First-principles data

formula  space group  case  method  WF [eV]
BiTh3O5  P4/nmm  (001) surface  r²SCAN+rVV10  5.2
IrHfSi(201) surface  Pnma  -  r2SCAN meta-GGA  4.2
AuHf(001) surface  P4/nmm  -  DFT (PBE)  4.7
Pt$_{3}$La(221) surface  Pm$\bar{3}$m  -  r²SCAN+rVV10  4.0
michenerite (PdBiTe)  -  (210) slab  r2SCAN meta-GGA  4.6
rock-salt YS(100) surface  -  -  r²SCAN+rVV10  2.3
IrLaSi$_{2}$(150) surface  Cmcm  -  r2SCAN meta-GGA  3.8
CsCl-type TlY(110) surface  -  -  DFT (PBE)  3.6
MoCe$_{2}$N$_{3}$(103) surface  Immm  -  r²SCAN+rVV10  3.3
Cu$_{2}$CsS$_{2}$(101) surface  I4/mmm  -  DFT (PBE)  4.4
Pt$_{2}$Rh$_{7}$Nb$_{8}$Li$_{2}$(001) surface  I4/mmm  -  r²SCAN+rVV10  3.0
LaNi2P2  I4/mmm  (101) surface, no spin  DFT (PBE)  4.6
GaIrHo(112) surface  Pnma  -  r2SCAN meta-GGA  3.8
HfGeTe(001) surface  P4/nmm  -  r²SCAN+rVV10  4.7
OsSi(211) surface  Pm$\bar{3}$m  -  DFT (PBE)  4.7
B2 PdY(110) surface  -  -  DFT (PBE)  3.2
BaNi2Si2  I4/mmm  (001) surface, no spin  r²SCAN+rVV10  1.6
LuGe(001) surface  Cmcm  -  DFT (PBE)  3.5
BaLaPt2  Pmmn  (001) surface  r2SCAN meta-GGA  1.7
PtIr$_{3}$B(10$\bar{1}$2) surface  P$\bar{3}$m1  -  r2SCAN meta-GGA  5.5
LiYCu2P2  P-3m1  (01-12) surface  r2SCAN meta-GGA  3.8
B2 LuIr  Pm-3m  (221) surface  r2SCAN meta-GGA  3.5
Pb3Te4  R-3m  (0001) surface  r2SCAN meta-GGA  5.6
SnRh(111) surface  Pm$\bar{3}$m  -  r²SCAN+rVV10  4.7